{"compound": "Mg3Zn2O5", "space_group": "R-3m", "method": "HSE03", "calculated width of the largest electronic gap close to EF [eV]": 4.020, "calculated energy gap between occupied and unoccupied states [eV]": 4.020}